Calculations on a surface Ga atom (bonded to 3 N, and to O of the adsorbate; level with the adsorbate-free surface's top heavy atom) beside intact adsorbed W(CO)6 on bare, unpassivated (10-10) GaN (coverage 1.01 per nm²) with r2SCAN+rVV10 (remark: at best metastable, as a reacted form is lower) yield a shortest Ga–N bond length of 1.86 angstrom, a maximum Ga–N bond length of 1.94 angstrom and a surface–adsorbate Ga–O bond length of 2.05 angstrom.